DFT results

[HSE06+SOC] silver zirconium phosphate (AgZr2(PO4)3) (R-3c, No. 167), hole transport: Seebeck coefficient at 600 K (doping 1e+18 per cm³) = 776 μV/K, Seebeck coefficient at 600 K (doping 1e+19 per cm³) = 577 μV/K, Seebeck coefficient at 600 K (doping 1e+20 per cm³) = 380 μV/K, Seebeck coefficient at 600 K (doping 1e+21 per cm³) = 186 μV/K
[r2SCAN+rVV10] Na5CaBr7 (Cmcm, No. 63): mean on site force constant (Na) = 34 N/m, mean on site force constant (Ca) = 58 N/m, mean on site force constant (Br) = 45 N/m
[r2SCAN] SrRu2O8 (R-3, No. 148) (remark: without LO-TO splitting): top optical phonon = 921 cm-1
[r2SCAN+U] ZnCrRhO4 (Imma, No. 74), 300 K: median free path (heat carriers) = 260 nm, median speed (heat carriers) = 3.4 km/s, median lifetime (heat carriers) = 61 ps
[r2SCAN] La2Te4O11 (C2/c): nearest neighbours (Te–O) = 1.84 Å, nearest neighbours (La–O) = 2.41 Å
[r2SCAN] SrRu2O6 (P-31m), at 600 K: lattice thermal conductivity (a) = 4.3 W/(m K), lattice thermal conductivity (b) = 4.3 W/(m K), lattice thermal conductivity (c) = 1.9 W/(m K)
[r2SCAN] magnesium metasilicate post-perovskite, 600 K: cubic forces at classical thermal displacements percent of harmonic = 14, four phonon percent of heat carrying phonons scattering = 17, tunnelling percent of conductivity = 14
[r2SCAN] MgIn2HfO6 (R3), at 600 K: cubic forces at classical thermal displacements percent of harmonic = 22, four phonon percent of heat carrying phonons scattering = 9, tunnelling percent of conductivity = 12
[r2SCAN] La2ZnO4 (Pnma, No. 62): energy above hull = 37 meV/atom, cohesive energy = 6.02 eV/atom, density = 5.61 g/cm³
[r2SCAN+rVV10] KSn(C2O4)F (P21/c): mean on site force constant (K) = 41 N/m, mean on site force constant (Sn) = 172 N/m, mean on site force constant (C) = 857 N/m, mean on site force constant (O) = 416 N/m, mean on site force constant (F) = 94 N/m
[r2SCAN+rVV10] NiPS3 (R-3), at 300 K: lattice thermal conductivity within one 100 nm grain (a) = 7.6 W/(m K), lattice thermal conductivity within one 100 nm grain (b) = 7.6 W/(m K), lattice thermal conductivity within one 100 nm grain (c) = 0.88 W/(m K)
[r2SCAN] La2SeSF2 (P4mm, No. 99): rms displacement along one axis at 298 K (La) = 0.079 Å, rms displacement along one axis at 298 K (Se) = 0.082 Å, rms displacement along one axis at 298 K (S) = 0.089 Å, rms displacement along one axis at 298 K (F) = 0.100 Å